Computed values

| Formula | Symmetry | Case | Theory | Remark | Result |
|---|---|---|---|---|---|
| o-HfO2 | Pca21 | S diffusing interstitially, path: the lowest for long-range travel along one line, charge -2 | r2SCAN | a rival form or path lies close; it may have changed its form; not checked against measurements | activation energy for migration under -2% biaxial strain in the (001) plane 0.751 eV |
| wurtzite AlN | - | vanadium diffusing interstitially, path: the lowest for long-range travel within one plane, charge +2 | r2SCAN | depends on the cell's size; a rival form or path lies close; the supercell may bias an open shell's anisotropy; a doubtful electronic state; it may have changed its form; not checked against measurements | activation energy for migration under -2% biaxial strain in the (001) plane 2.422 eV |
| m-ZrO2 | - | Ga diffusing interstitially, path: the lowest for long-range travel along one line, charge +1 | r2SCAN | a rival form or path lies close; it may have changed its form; not checked against measurements | activation energy for migration under -2% biaxial strain in the (001) plane 2.361 eV |
| anatase (TiO2) | - | Cl diffusing interstitially, path: the lowest for long-range travel within one plane, charge -1 | r2SCAN | a rival form or path lies close; it may have changed its form; not checked against measurements | activation energy for migration under -2% biaxial strain in the (001) plane 0.702 eV; activation energy for migration under +2% biaxial strain in the (001) plane 0.527 eV |
| MnP-type NiSi | Pnma | Al migration by the vacancy mechanism, path: the lowest for long-range travel along one line, on Ni's site, paired with a vacancy of Ni | PBEsol | a rival form or path lies close; it may have changed its form; not checked against measurements | activation energy for migration under -2% biaxial strain in the (001) plane 2.736 eV |
| Ga1 In1 O4 Zn1 | P2/m | Fe diffusing interstitially, with its cations ordered, path: the lowest for long-range travel along one line, charge +3 | r2SCAN | the supercell may bias an open shell's anisotropy; it may have changed its form; not checked against measurements | activation energy for migration under -2% biaxial strain in the (001) plane 1.145 eV |